First-principles data

## In2NAs (No. 156), S(N) defect, 1 of 9 replaced
PBE+D3 results
density of states within about 0.4 eV of the Fermi energy: 0.161 states/eV per atom

## (11-20)-oriented Li4CaMgSi2 surface (No. 160), 4.5 Å slab
PBEsol results
surface energy γ: 0.71 J/m2

## Hf2SnSiO8 (No. 119), Y(Hf) defect (4-fold site), 1 of 4 replaced
PBEsol results
calculated max. energy gap near EF: 3.295 eV
calculated highest occupied to lowest unoccupied eigenvalue gap: 0.000 eV

## GeSi3 (No. 187), As(Si) defect (next to 1 Ge and 3 Si), 1 of 24 replaced
PBEsol results
a-axis lattice constant: 3.887 Å
c: 12.73 Å
mean dopant–neighbour distance over the 4 closest atoms: 2.458 Å
relative variation of the volume per atom: 0.347 %

## (001)-oriented AuSn2 surface (No. 139), 19.4 Å slab
PBEsol results
surface energy γ: 0.36 J/m2

## GeTi2VO8 (No. 35), neutral Ge(Ti) defect (site 2 of 2), 24-atom cell, μi = μi(pure element)
PBEsol results
remark: doubtful: it includes the strain energy of another functional's geometry
formation enthalpy: 3.82 eV

## TiW2ReS8 (No. 25)
PBE results
density of states within about 0.4 eV of the Fermi energy: 0.400 states/eV per atom

## (110)-oriented B2 MgSc surface (No. 221), 10.1 Å slab
WC results
DOS at EF: 1.697 states/eV per atom

## antifluorite Li2S (Fm-3m), (111) surface, 6.6 Å film
LDA results
ionization potential: 4.89 eV

## sphalerite ZnSe
PBE results
a-axis lattice constant: 5.736 Å
mass per unit volume: 5.081 g cm⁻³
average nearest-neighbor distance: 2.484 Å
average distance between Se and its 4 nearest neighbours: 2.484 Å
experiment: a = 5.65 Å (zinc blende), density = 5.28 g/cm³ (sphalerite)

## Ti2AlN3 (No. 2), neutral V(Al) defect, supercell of 36 atoms
r²SCAN results
mean radial displacement of the defect's first coordination shell (positive outward): 0.149 Å
maximum displacement of a host atom from its unrelaxed position: 0.173 Å

## (100)-oriented SnGeO4 surface (No. 113), 4.6 Å slab
RPBE results
remark: doubtful: it includes the strain energy of another functional's geometry
surface energy γ: 0.42 J/m2

## SnSi3C4 (P3m1), (11-20) surface, 4.8 Å film
PET-OMAD-S (machine-learned potential) results
surface energy γ: 2.26 J/m2

## BN, C(N) defect in a sheet, 1 of 16 replaced
PBE0+D4 results
electron affinity χ: 3.90 eV

## (110)-oriented GaSb surface (No. 123), 11.6 Å slab
WC results
remark: doubtful: it includes the strain energy of another functional's geometry
surface energy γ: 0.45 J/m2

## FePSe3 (No. 148), free-standing 2D crystal, 1 ML
LDA results
remark: doubtful
ionization potential: 4.99 eV